Compound  Symmetry  Case  Theory  Remark  Result
Al$_{2}$NiLu  Cmcm  -  BLYP  -  electronic density of states near the Fermi level (within about 0.2 eV) 0.423 states/eV per atom
Al$_{7}$Ni$_{4}$Co$_{3}$  Pm  neutral Al vacancy (site 1 of 7), 28-atom supercell  r²SCAN+rVV10  -  electronic density of states near the Fermi level (within about 0.4 eV) 0.502 states/eV per atom
In$_{2}$Pd$_{4}$Ti$_{3}$  P$\bar{3}$m1  (10$\bar{1}$0) facet, d$_{slab}$ = 3.8 Å  r²SCAN  -  average nearest-neighbour interatomic distance 2.603 angstrom; film thickness t from the outermost nuclear positions 2.921 angstrom; minimum distance between any two atoms 2.355 angstrom
Cd$_{2}$RaP$_{2}$  P$\bar{3}$m1  (11$\bar{2}$0) facet, d$_{slab}$ = 4.4 Å  BEEF-vdW  doubtful: it includes the strain energy of another functional's geometry  surface energy per unit area 0.55 J/m²